We ran r²SCAN on F-43m GaP with [Mg_Ga] = 1.5×10²¹ cm⁻³ (6.25% of Ga sites) (periodic array of neutral dopants, at the undoped r2SCAN lattice, no spin-orbit coupling) (remark: not checked against measurements) and found that its Fermi energy below the valence band edge for jellium doping of the pure host to the same hole density is 0.333 eV. We ran r²SCAN on GaAs:Ca (F-43m, N_Ca = 6.9×10²⁰ cm⁻³, 3.12% of Ga sites) (periodic array of neutral dopants, at the undoped r2SCAN lattice, no spin-orbit coupling) (remark: not checked against measurements) and found that its Fermi level position below the valence band maximum is 0.160 eV and its E_CBM − EF is 1.075 eV. We ran r²SCAN on CdTe:Cu (F-43m, N_Cu = 4.5×10²⁰ cm⁻³, 3.12% of Cd sites) (periodic array of neutral dopants, at the undoped r2SCAN+rVV10 lattice, no spin-orbit coupling) (remark: not checked against measurements) and found that its E_VBM − EF (pristine host, rigid bands, equal hole concentration) is 0.126 eV and its Fermi-level density of states N(EF) for the same number of holes in rigid host bands is 5.4e+21 per eV per cm³. When InSb:Mg (F-43m, N_Mg = 2.3×10²⁰ cm⁻³, 1.56% of In sites) (periodic array of neutral dopants, at the undoped r2SCAN+rVV10 lattice, no spin-orbit coupling) is calculated with r²SCAN (remark: not checked against measurements), the Fermi level position below the valence band maximum is 0.125 eV and the E_CBM − EF is 0.259 eV.